Task: estimate the LAK on r²SCAN geometries result for an O atom (bonded to 1 In, 2 Ga and 1 Zn; 3.97 Å from the defect) at interstitial H (charge +1; as a hydroxyl; nearest metals Zn at 2.3 Å, Zn at 2.4 Å, Zn at 2.8 Å, Zn at 2.9 Å and In at 2.9 Å) in amorphous In-Ga-Zn-O (In:Ga:Zn = 1:3:6) (remark: such values missed their lab check; a learned potential made the glass; the sign means little, as η is near 1).
Answer: ¹⁷O QCC (C_Q) 3.85 MHz

Q: What does HSE06 on r²SCAN+rVV10 geometries give for zinc blende Zn0.67Mg0.33O with Ga on 4.17% of the cation sites and compensating vacancies on 2.08% of the cation sites (stress-free, one quasi-random Zn29Mg16Ga2O48 cell) (remark: not checked against measurements)?
A: The valence band offset relative to the wurtzite phase (anion-aligned) is -0.12 eV and the LUMO level relative to the wurtzite phase's LUMO, aligned at the anions is -0.13 eV.

Task: estimate the DD-PBE0 on HSE06 geometries result for Ag on Si's site in zinc-blende SiGe [F-43m] (an ordered alloy, charge 0, spin 1/2, about Cs symmetry, nucleus: Si with 4 Ge at 2.38 to 2.40 Å, 4.67 Å from the atom with the most spin, mean of 2 alike) (remark: not the lowest state that a search found; not HSE06's ground state; may be spin-contaminated; sensitive to the k-mesh).
Answer: atomic spin population (Voronoi partitioning) 0.031 electrons

Q: What does r2SCAN meta-GGA give for I-substituted cubic ZnS (F-43m) ([I] = 4.0×10²⁰ cm⁻³, 1.56% of S sites) (neutral dopants on a regular lattice, r2SCAN cell of the dopant-free crystal) (remark: not checked against measurements)?
A: The average relative change in lattice parameter for an unconstrained cell is 0.382 %, the solute lattice expansion coefficient (linear strain per solute number density) is 9.57 Å3 and the calculated lattice-strain component of ΔE_g upon doping is -0.053 eV.

Task: estimate the r2SCAN meta-GGA result for iron incorporated on the lanthanum sublattice in hexagonal lanthanum oxide [P3̄m1, No. 164] (spin state with total moment 7 μB for defect charge +2 and 6 μB for defect charge +1) (remark: the spin is unsure).
Answer: offset ΔQ of the potential energy curve minima for charge states +2 and +1 5.67 amu^½ Å and maximum displacement of any atom between the q = +2 and q = +1 geometries 0.75 Å

Q: What does HSE06 hybrid DFT give for Mn on Ga's site next to interstitial Li in wurtzite GaN [P63mc] (charge 0, spin 5/2, about Cs symmetry, nucleus: N with 1 Li at 1.94 Å, 3 Ga at 1.94 to 1.95 Å and 1 Mn at 2.15 Å, 2.15 Å from the atom with the most spin)?
A: The site-projected net spin of p character (PAW sphere) is 0.018 electrons.

Q: What does rev-vdW-DF2 with HSE06 band edges give for Y on Al's site in Ga7AlAs8 [F-43m] (an ordered alloy, with the pure elements as reservoirs) (remark: not checked against measurements)?
A: The formation energy (E_F = E_g/2) is 0.30 eV and the energetically most favorable charge state, Fermi level halfway between VBM and CBM is 0.00 e.

Task: estimate the rev-vdW-DF2 result for a bilayer of SnSSe (S-Sn-Se from the bottom) on PtSe2 sliding from AbC AcB to AbC BaC stacking (sites lettered from the bottom, anions in capitals, strained to a common lattice) (remark: not checked against measurements; rough, as the gap is nearly or fully closed; sensitive to the choice of valence shells).
Answer: areal interlayer binding energy of the AbC BaC stacked bilayer 18.85 meV/Å^2, interlayer sliding barrier, starting from the AbC BaC stacking 25.79 meV per unit cell, sliding barrier per area out of AbC BaC stacking 2.136 meV/Å^2, interlayer sliding barrier, starting from the AbC AcB stacking 13.79 meV per unit cell and maximum restoring shear stress for interlayer sliding away from AbC BaC stacking 429 MPa

Task: estimate the ωB97M-V/SMD//B3LYP-D4 result for the first transition state in the aqueous cleavage of the Si-O bond of Si(OSiH3)3-OH (a cluster model of SiO2) by water (helped by NH4⁺) (3 further explicit waters, etchant at 1 mol/L, associative path; at this point: Si-O forms and 2 H transfers).
Answer: WBI(Si–O_leaving) 0.67, net atomic charge of the silicon centre from intrinsic atomic orbitals 1.85 e, net atomic charge of the leaving O from IAO population analysis -0.86 e and Wiberg bond order (WBO) of the forming silicon–oxygen bond 0.48

Task: estimate the r2SCAN meta-GGA result for an In atom (bonded to 5 O; 3.93 Å from the defect) at an O vacancy with one H 3.2 Å away (charge -1; as H on metal; the missing O was bonded to 3 In and 1 Ga; the metals nearest to the vacant site are Zn at 1.4 Å, In at 1.8 Å, In at 2.3 Å, Ga at 3.0 Å and Ga at 3.5 Å) in InGaZnO₄ (amorphous, low density, 5.53 g/cm³) (remark: such values missed their lab check, which had only other elements; a learned potential made the glass; metals trap two of the electrons, and in HSE06 such forms are almost never as stable as charge +1; includes a lasting rearrangement of the glass).
Answer: nuclear quadrupole interaction constant C_Q(¹¹⁵In) 141 MHz and η (EFG) 0.85

Q: What does r²SCAN on HSE06 geometries give for Ca on Hf's site next to Sn on Hf's site in monoclinic HfO2 [P21/c] (charge -1, spin 1/2, about C1 symmetry, nucleus: O with 3 Hf at 2.05 to 2.13 Å, 4.93 Å from the atom with the most spin) (remark: this charge is never the stable one)?
A: The atomic spin population (Voronoi partitioning) is 0.021 electrons.

Task: estimate the r2SCAN meta-GGA result for Co on the Al site at the coincidence interface between NiAl(110) and O-terminated α-quartz SiO₂(0001) (substitution at the most open Al site, coverage one solute per 1.74 nm², 15 and 8 surface cells matched, relative rotation 30°, SiO₂ strained 2.9% and 0.8%) (remark: not checked against measurements; an idealized interface, with no sites tried inside the SiO2; the partner has distorted).
Answer: solute binding energy relative to a substitutional site in bulk NiAl, negative if bound 0.22 eV